First-principles data

At the HSEsol level, Sr2Fe2OSe2F2 (I4/mmm) shows a net moment of 0.89 μB per atom.